First-principles data

Task: estimate the r²SCAN result for Ga$_{2}$PtY (space group Cmcm).
Answer: platinum electric field gradient (V$_{zz}$) 12.7 ×10²¹ V/m² and asymmetry parameter η of the Pt EFG tensor 0.20

Q: What does r²SCAN give for the 197Au Mössbauer spectrum of Mg5Au3Zn (space group P63/mcm)?
A: The Au quadrupole splitting is -1.09 mm/s, the gold electric field gradient (V$_{zz}$) is -9.05 ×10²¹ V/m² and the asymmetry parameter η of the Au EFG tensor is 0.94.

Q: What does r2SCAN+U+rVV10 give for NiHg$_{2}$K$_{2}$Br$_{8}$ (space group C2/m)?
A: The hole effective mass along b is 1.0 m₀ and the hole effective mass at 2° from the a* axis is 13 m₀.

Q: What does r2SCAN+rVV10 give for the 197Au nuclear gamma resonance (NGR) spectrum of Au$_{2}$Sr$_{2}$Sb (space group Immm)?
A: The Au quadrupole splitting is 4.09 mm/s, the gold electric field gradient (V$_{zz}$) is 37.5 ×10²¹ V/m² and the asymmetry parameter η of the Au EFG tensor is 0.43.